Task: estimate the r²SCAN+rVV10 result for the etch step COF2(g) → COF (on 1 Ga and 1 O) + F (on 2 Zn) (COF2 breaking its C-F bond) on amorphous InGaZnO4 (bare surface) (lateral cell size: 1.16 nm²) (remark: one patch of a glass that a learned potential made; the saddle covers only a later part of the step; charges from the smooth valence density).
Answer: Bader effective charge of the reacting In atom at the reaction's saddle point 1.85 e, Bader effective charge of the reacting O atom at the reaction's saddle point -1.24 e, Bader effective charge of the reacting C atom at the reaction's saddle point 2.38 e and Bader effective charge of the reacting F atom at the reaction's saddle point -0.66 e

Q: What does r²SCAN+rVV10 give for the reaction H2S(g) → SH* + H* (dissociative adsorption; SH goes to the In atom and H to the P atom) at two top atoms that surface each other across a trough (bare In and bare P) on clean (110) surface of InP (computational cell spanning 1.47 nm^2) (remark: charges from the smooth valence density)?
A: The AIM charge of the reacting In atom in the transition structure is 0.96 e, the AIM charge of the reacting P atom in the transition structure is -0.75 e, the AIM charge of the reacting S atom in the transition structure is -0.34 e and the AIM charge of the reacting H atom in the transition structure is 0.14 e.

Q: What does r²SCAN+rVV10 give for the ligand transfer F* + SiHCl(CH3)2 → Cl* + SiHF(CH3)2, which hands Cl to a top In atom (originally bonded to 6 F) on InF3(01-12) (1.17 nm² cell)?
A: The atomic charge of the reacting In atom at the transition state from Bader analysis is 2.17 e, the atomic charge of the reacting F atom at the transition state from Bader analysis is -0.80 e, the atomic charge of the reacting Si atom at the transition state from Bader analysis is 2.91 e and the atomic charge of the reacting Cl atom at the transition state from Bader analysis is -0.68 e.

Q: What does r²SCAN+rVV10 give for the reaction Hf(NMe2)4 → Hf(NMe2)3* + NMe2* (dissociative adsorption) on bare bixbyite In2O3(111) (1.78 nm² simulation cell) (remark: the saddle covers only a later part of the step)?
A: The Bader partial charge of the reacting indium atom at the transition state is 1.87 e, the Bader partial charge of the reacting oxygen atom at the transition state is -1.32 e, the Bader partial charge of the reacting hafnium atom at the transition state is 2.48 e and the Bader partial charge of the reacting nitrogen atom at the transition state is -1.15 e.